First-principles data

| formula | system | method | remark | result |
|---|---|---|---|---|
| bare (110) face of tungsten | inhibitor layer of butanethiol (bound by BuSH → C4H9S* + ½ H2), 1.48 nm² cell, 0.7 molecules per nm² | r2SCAN+rVV10 | - | mean S-W bond length to the surface 2.42 angstrom; mean net Bader charge of the largest adsorbed fragment per molecule -0.60 e; difference in cell dipole moment, inhibited minus uninhibited surface (positive if its positive end points outward) 0.57 e Å |
| amorphous SiO$_2$ surface with an OH density of 4.1 nm⁻² | reaction O-[C3H9Si]* + Ta(NtBu)(NMe2)3 → O-Ta(NtBu)(NMe2)2* + [C3H9Si]NMe2 (Ta(NtBu)(NMe2)3 = (tert-butylimido)tris(dimethylamido)tantalum) at a full inhibitor layer of (dimethylamino)trimethylsilane (bound by SiMe3(NMe2) + H* → SiC3H9* + C2H7N; 2.8 per nm²), 1.45 nm² cell | ωB97M-V//r2SCAN+rVV10 | not checked against measurements; one patch of a glass that a learned potential made; the slab has a lower form | reaction energy from the separated reactants to the adsorbed products 0.17 eV; reaction energy between isolated reactants and isolated products -0.26 eV |
| bare (111) face of platinum | reaction MoCl5 → MoCl4* + Cl* at a full inhibitor layer of pyridine (bound by pyridine → C5H4N* + ½ H2; 4.2 per nm²), 1.67 nm² cell | optB88-vdW//r2SCAN+rVV10 | not checked against measurements; the adsorbed precursor is ionized, so this holds only at about one per cell | activation energy from the adsorbed state 1.24 eV |
| OH-terminated a-MoO$_3$ (4.1 OH/nm²) as a model for molybdenum native oxide | reaction Ru(EtCp)(dmpd) → RuC14H20* (in which its Ru-C bond parts; Ru(EtCp)(dmpd) = (2,4-dimethylpentadienyl)(ethylcyclopentadienyl)ruthenium), 1.46 nm² cell, gas at 10 Pa | transition-state theory on rev-vdW-DF2//r2SCAN+rVV10 | this method missed its lab check on sticking probabilities; a spin crossing wasn't calculated; an approximate top, which may be no true saddle; an electron probably moves on adsorption; its electronic state is in doubt; one patch of a glass that a learned potential made; the adsorbed molecule is an ion; the path was followed in a higher electronic state; with estimated vibrations | Arrhenius E$_a$ of the reaction from the adsorbed state at 250 °C 0.74 eV; log10 of the forward rate constant from the adsorbed state (s⁻¹) at 250 °C 5.2; lg(r$_f$ / s⁻¹) per site, reverse reaction excluded, T = 250 °C 3.2 |